First-principles data

Compound	System	Method	Remark	Result
free pair of neutral potassium and gold atoms	energies in the center-of-mass system, classical scattering by the repulsive branch of the lowest state identified	scalar-relativistic LDA	not checked against measurements	diffusion cross section at 100 eV 4.35 Å²; diffusion cross section at 300 eV 2.73 Å²; diffusion cross section at 1000 eV 1.51 Å²; diffusion cross section at 3000 eV 0.791 Å²
an isolated pair of neutral Cl and Hf atoms	lowest electronic state found, classical scattering by the repulsive part of the potential, by centre-of-mass energy	scalar-relativistic ωB97M-V	not checked against measurements	diffusion cross section at 100 eV 4.17 Å²; diffusion cross section at 300 eV 2.55 Å²; diffusion cross section at 1000 eV 1.34 Å²; diffusion cross section at 3000 eV 0.693 Å²
free pair of neutral bromine and zirconium atoms	energies in the center-of-mass system, classical scattering by the repulsive branch of the lowest state identified	scalar-relativistic MP2	not checked against measurements; less sure, as one determinant describes the pair poorly	diffusion cross section at 100 eV 4.83 Å²; diffusion cross section at 300 eV 2.95 Å²; diffusion cross section at 1000 eV 1.54 Å²; diffusion cross section at 3000 eV 0.815 Å²
free pair of neutral fluorine and neon atoms	energies in the center-of-mass system, classical scattering by the repulsive branch of the lowest state identified	scalar-relativistic LDA	not checked against measurements	diffusion cross section at 100 eV 1.59 Å²; diffusion cross section at 300 eV 0.854 Å²; diffusion cross section at 1000 eV 0.381 Å²; diffusion cross section at 3000 eV 0.142 Å²
free pair of neutral sodium and thallium atoms	energies in the center-of-mass system, classical scattering by the repulsive branch of the lowest state identified	scalar-relativistic PBE0	not checked against measurements	diffusion cross section at 100 eV 3.94 Å²; diffusion cross section at 300 eV 2.37 Å²; diffusion cross section at 1000 eV 1.20 Å²; diffusion cross section at 3000 eV 0.599 Å²
free pair of neutral molybdenum and indium atoms	energies in the center-of-mass system, classical scattering by the repulsive branch of the lowest state identified	scalar-relativistic LDA	not checked against measurements	diffusion cross section at 100 eV 5.18 Å²; diffusion cross section at 300 eV 3.26 Å²; diffusion cross section at 1000 eV 1.84 Å²; diffusion cross section at 3000 eV 1.00 Å²
an isolated pair of neutral O and Ag atoms	lowest electronic state found, classical scattering by the repulsive part of the potential, by centre-of-mass energy	scalar-relativistic r²SCAN	not checked against measurements	diffusion cross section at 100 eV 2.76 Å²; diffusion cross section at 300 eV 1.64 Å²; diffusion cross section at 1000 eV 0.841 Å²; diffusion cross section at 3000 eV 0.385 Å²
free pair of neutral potassium and zinc atoms	energies in the center-of-mass system, classical scattering by the repulsive branch of the lowest state identified	scalar-relativistic MP2	not checked against measurements	diffusion cross section at 100 eV 3.46 Å²; diffusion cross section at 300 eV 1.98 Å²; diffusion cross section at 1000 eV 1.03 Å²; diffusion cross section at 3000 eV 0.505 Å²
free pair of neutral sodium and iodine atoms	energies in the center-of-mass system, classical scattering by the repulsive branch of the lowest state identified	scalar-relativistic CCSD(T)	not checked against measurements; less sure, as one determinant describes the pair poorly	diffusion cross section at 3000 eV 0.521 Å²
free pair of neutral magnesium and tantalum atoms	energies in the center-of-mass system, classical scattering by the repulsive branch of the lowest state identified	scalar-relativistic CCSD(T)	not checked against measurements; less sure, as one determinant describes the pair poorly	diffusion cross section at 100 eV 3.83 Å²; diffusion cross section at 300 eV 2.23 Å²; diffusion cross section at 1000 eV 1.13 Å²; diffusion cross section at 3000 eV 0.572 Å²
an isolated pair of neutral I and W atoms	lowest electronic state found, classical scattering by the repulsive part of the potential, by centre-of-mass energy	scalar-relativistic r²SCAN	not checked against measurements	diffusion cross section at 100 eV 5.87 Å²; diffusion cross section at 300 eV 3.77 Å²; diffusion cross section at 1000 eV 2.14 Å²; diffusion cross section at 3000 eV 1.20 Å²
free pair of neutral ruthenium and bismuth atoms	energies in the center-of-mass system, classical scattering by the repulsive branch of the lowest state identified	scalar-relativistic r²SCAN	not checked against measurements	diffusion cross section at 100 eV 5.79 Å²; diffusion cross section at 300 eV 3.77 Å²; diffusion cross section at 1000 eV 2.15 Å²; diffusion cross section at 3000 eV 1.21 Å²
free pair of neutral silver and iodine atoms	energies in the center-of-mass system, classical scattering by the repulsive branch of the lowest state identified	scalar-relativistic CCSD(T)	not checked against measurements	diffusion cross section at 100 eV 5.38 Å²
free pair of neutral potassium and bromine atoms	energies in the center-of-mass system, classical scattering by the repulsive branch of the lowest state identified	scalar-relativistic MP2	not checked against measurements	diffusion cross section at 100 eV 4.24 Å²; diffusion cross section at 300 eV 2.45 Å²; diffusion cross section at 1000 eV 1.17 Å²
free pair of neutral rhodium and lutetium atoms	energies in the center-of-mass system, classical scattering by the repulsive branch of the lowest state identified	scalar-relativistic PBE0	not checked against measurements	diffusion cross section at 100 eV 4.64 Å²; diffusion cross section at 300 eV 3.15 Å²; diffusion cross section at 1000 eV 1.89 Å²; diffusion cross section at 3000 eV 1.07 Å²
free pair of neutral ruthenium and platinum atoms	energies in the center-of-mass system, classical scattering by the repulsive branch of the lowest state identified	scalar-relativistic MP2	not checked against measurements; far from CCSD(T), as second order isn't enough	diffusion cross section at 100 eV 4.96 Å²
an isolated pair of neutral Al and Zr atoms	lowest electronic state found, classical scattering by the repulsive part of the potential, by centre-of-mass energy	scalar-relativistic ωB97M-V	not checked against measurements	diffusion cross section at 100 eV 3.84 Å²; diffusion cross section at 300 eV 2.18 Å²; diffusion cross section at 1000 eV 1.04 Å²; diffusion cross section at 3000 eV 0.488 Å²
free pair of neutral phosphorus and rubidium atoms	energies in the center-of-mass system, classical scattering by the repulsive branch of the lowest state identified	scalar-relativistic r²SCAN	not checked against measurements	diffusion cross section at 100 eV 4.00 Å²; diffusion cross section at 300 eV 2.31 Å²; diffusion cross section at 1000 eV 1.09 Å²; diffusion cross section at 3000 eV 0.512 Å²
free pair of neutral fluorine and rhenium atoms	energies in the center-of-mass system, classical scattering by the repulsive branch of the lowest state identified	scalar-relativistic LDA	not checked against measurements	diffusion cross section at 100 eV 2.86 Å²; diffusion cross section at 300 eV 1.81 Å²; diffusion cross section at 1000 eV 0.977 Å²; diffusion cross section at 3000 eV 0.484 Å²
free pair of neutral zirconium and gold atoms	energies in the center-of-mass system, classical scattering by the repulsive branch of the lowest state identified	scalar-relativistic MP2	not checked against measurements	diffusion cross section at 100 eV 5.14 Å²; diffusion cross section at 300 eV 3.40 Å²
an isolated pair of neutral Ta and Os atoms	lowest electronic state found, classical scattering by the repulsive part of the potential, by centre-of-mass energy	scalar-relativistic LDA	not checked against measurements	diffusion cross section at 100 eV 4.89 Å²; diffusion cross section at 300 eV 3.44 Å²; diffusion cross section at 1000 eV 2.12 Å²; diffusion cross section at 3000 eV 1.27 Å²
an isolated pair of neutral P and Y atoms	lowest electronic state found, classical scattering by the repulsive part of the potential, by centre-of-mass energy	scalar-relativistic r²SCAN	not checked against measurements	diffusion cross section at 100 eV 3.97 Å²; diffusion cross section at 300 eV 2.34 Å²; diffusion cross section at 1000 eV 1.11 Å²; diffusion cross section at 3000 eV 0.528 Å²
free pair of neutral antimony and rhenium atoms	energies in the center-of-mass system, classical scattering by the repulsive branch of the lowest state identified	scalar-relativistic CCSD(T)	not checked against measurements	diffusion cross section at 100 eV 5.70 Å²
free pair of neutral arsenic and selenium atoms	energies in the center-of-mass system, classical scattering by the repulsive branch of the lowest state identified	scalar-relativistic CCSD(T)	not checked against measurements	diffusion cross section at 100 eV 4.06 Å²; diffusion cross section at 300 eV 2.50 Å²
free pair of neutral oxygen and zirconium atoms	energies in the center-of-mass system, classical scattering by the repulsive branch of the lowest state identified	scalar-relativistic MP2	not checked against measurements	diffusion cross section at 100 eV 2.54 Å²
free pair of neutral helium and niobium atoms	energies in the center-of-mass system, classical scattering by the repulsive branch of the lowest state identified	scalar-relativistic MP2	not checked against measurements	diffusion cross section at 100 eV 1.63 Å²; diffusion cross section at 300 eV 0.814 Å²; diffusion cross section at 1000 eV 0.320 Å²; diffusion cross section at 3000 eV 0.110 Å²
free pair of neutral helium and bromine atoms	energies in the center-of-mass system, classical scattering by the repulsive branch of the lowest state identified	scalar-relativistic r²SCAN	not checked against measurements	diffusion cross section at 100 eV 1.45 Å²; diffusion cross section at 300 eV 0.712 Å²; diffusion cross section at 1000 eV 0.263 Å²; diffusion cross section at 3000 eV 0.0938 Å²
an isolated pair of neutral Co and Pb atoms	lowest electronic state found, classical scattering by the repulsive part of the potential, by centre-of-mass energy	scalar-relativistic ωB97M-V	not checked against measurements	diffusion cross section at 100 eV 4.76 Å²; diffusion cross section at 300 eV 3.02 Å²; diffusion cross section at 1000 eV 1.68 Å²; diffusion cross section at 3000 eV 0.931 Å²
free pair of neutral beryllium and thallium atoms	energies in the center-of-mass system, classical scattering by the repulsive branch of the lowest state identified	scalar-relativistic LDA	not checked against measurements	diffusion cross section at 100 eV 2.66 Å²; diffusion cross section at 300 eV 1.49 Å²; diffusion cross section at 1000 eV 0.682 Å²; diffusion cross section at 3000 eV 0.299 Å²
free pair of neutral helium and strontium atoms	energies in the center-of-mass system, classical scattering by the repulsive branch of the lowest state identified	scalar-relativistic r²SCAN	not checked against measurements	diffusion cross section at 100 eV 1.70 Å²; diffusion cross section at 300 eV 0.810 Å²; diffusion cross section at 1000 eV 0.299 Å²; diffusion cross section at 3000 eV 0.103 Å²
free pair of neutral krypton and ruthenium atoms	energies in the center-of-mass system, classical scattering by the repulsive branch of the lowest state identified	scalar-relativistic ωB97M-V	not checked against measurements	diffusion cross section at 100 eV 4.70 Å²; diffusion cross section at 300 eV 3.01 Å²; diffusion cross section at 1000 eV 1.65 Å²; diffusion cross section at 3000 eV 0.858 Å²
an isolated pair of neutral F and As atoms	lowest electronic state found, classical scattering by the repulsive part of the potential, by centre-of-mass energy	scalar-relativistic MP2	not checked against measurements; less sure, as one determinant describes the pair poorly	diffusion cross section at 3000 eV 0.331 Å²